[GGA-PBEsol] Ir₂RhTa₃Zr₆ (Cmmm), +2.25% biaxial (100) strain at constant perpendicular cell length: lowest optical phonon at the zone centre (negative if imaginary) = 20.90 cm⁻¹
[GGA-PBEsol] cubic diamond (C), uniaxial [111] strain of +2.4%, laterally clamped: lowest optical phonon at the zone centre (negative if imaginary) = 1233 cm⁻¹, mean electronic relative permittivity = 5.848, long-wavelength refractive index (mean over directions) = 2.418, birefringence (extraordinary less ordinary index) = 0.063 [measured: unstrained C (diamond, Fd-3m): electronic permittivity 5.7, refractive index 2.4195 (at 589 nm); unstrained C (graphite, P63/mmc): size of the birefringence 0.5 (single crystal)]
[PET-OMAD-S (machine-learned potential)] Cu₂InPd₂Sn (I4mm), +0.8% (110) biaxial strain: lowest optical phonon at the zone centre (negative if imaginary) = 71.00 cm⁻¹
[GGA-PBEsol] AsCa₂Rh₃ (R3̄m): lowest optical phonon at the zone centre (negative if imaginary) = 96.45 cm⁻¹